Simulation summary

monoclinic TlZnInBr$_{4}$ [P2$_{1}$/m, monoclinic] by r2SCAN+rVV10 -> electric field gradient V$_{zz}$ at Tl -7.92 ×10²¹ V/m², electric field gradient asymmetry η at the thallium nucleus 0.78, electric field gradient V$_{zz}$ at Zn 0.93 ×10²¹ V/m², electric field gradient asymmetry η at the zinc nucleus 0.64, magnitude of the Zn quadrupole coupling constant 2.76 MHz, highest ν$_{NQR}$(Zn) 0.774 MHz